[DD-r2SCANH] In4Se3S [P6_3mc]: calculated largest spacing between adjacent energy levels near the Fermi level = 1.579 eV, calculated highest occupied to lowest unoccupied eigenvalue gap = 1.579 eV
[HSE06] Ag4Au5Ge [P4/mmm]: DOS near EF (about ±0.2 eV) = 0.236 states/eV per atom
[r2SCAN+rVV10] PdRb2H4 [I4/mmm], (100) facet, 12.0 Å film: E_vac − E_CBM = 1.85 eV
[SevenNet-l3i5 (machine-learned potential)] Zn4Ir4Y3LaCa4 [C2]: S-wave velocity of the polycrystalline material = 1.728 km s⁻¹, θD^el = 201.2 K
[PBEsol] NiTi2Si2 [P4/mbm]: calculated Eg = 0.00 eV
[PBEsol] BiSF [P63mc], (11-20) surface, 8.1 Å film: E_vac − E_CBM = 3.74 eV
[GAM] Sc4Zn [I4/mmm], (101) surface, 9.6 Å film (remark: doubtful: it includes the strain energy of another functional's geometry): surface formation energy = 1.66 J/m2
[PBEsol] Zn5Cu4Pd, (110)-cut slab, about 8 Å thick, with Al for the outermost Zn: workfunction = 4.76 eV
[r2SCAN] Cd3PbS4 [Pm-3m]: calculated Eg = 0.00 eV
[PET-MAD-S 1.6 (machine-learned potential)] AuNa5Br3Cl [Cm]: S-wave velocity of the polycrystalline material = 1.802 km s⁻¹, θD^el = 202.8 K
[PBEsol] NbTa5C6 [P-3m1], neutral vacant Ta site (site 2 of 3), 48-atom cell, from the pure elements (remark: doubtful): E_form = 4.60 eV
[SevenNet-l3i5 (machine-learned potential)] Rb2NbCl6 [Fm-3m], V substituting for Nb, 1 in 4: substitution energy = -0.04 eV
[SCAN] Zn3CdMgO5 [Cm], neutral vacant Zn site (site 2 of 3), 30-atom cell: net spin magnetisation per cell = 2 Bohr magnetons, maximum spin magnetic moment on a single atom = 0.281 Bohr magnetons
[r2SCAN] Cd8SO4SeTe2 [Pm]: E_f = -0.80 eV/atom
[mTASK] CdI2-type CoBr2, two-dimensional crystal, 4 layers: ionization potential = 6.64 eV
[r2SCAN] BiPdMg2 [P4/mmm], (110) facet, 7.0 Å film: surface formation energy = 0.59 J/m2
[HSE06] CuLa3GeS7 [P6_3], Zn-on-Cu substitution, 1 in 4: calculated largest spacing between adjacent energy levels near the Fermi level = 2.684 eV, calculated highest occupied to lowest unoccupied eigenvalue gap = 0.000 eV; vs measured: undoped CuLa3GeS7 (hexagonal, P63): band gap = 2.57 eV (approximate value)
[MACE-MPA-0 (machine-learned potential)] Ti5Si3O [P6_3/mcm], neutral N interstitial, 36-atom cell, from the pure elements: E_form = -0.30 eV
[HSE06] Ga4BNP4 [Cm]: calculated Eg = 1.19 eV
[PBEsol] Zn2HfMg [Fm-3m], Cu-on-Mg substitution, 1 in 8: substitution energy = 0.31 eV
[r2SCAN] Ir5Sc2B4 [Fmmm], neutral vacant B site, 33-atom cell: DOS near EF (about ±0.4 eV) = 0.261 states/eV per atom
[r2SCAN] SnCu3 [P6_3/mmc], Hf-on-Cu substitution, 1 in 18 (remark: doubtful): substitution energy = 0.36 eV
[PBEsol] VWGeSi3 [Amm2], Hf substituting for W, 1 in 6: DOS near EF (about ±0.4 eV) = 0.324 states/eV per atom
[PBEsol] NH4At [P-43m]: E_f = -0.51 eV/atom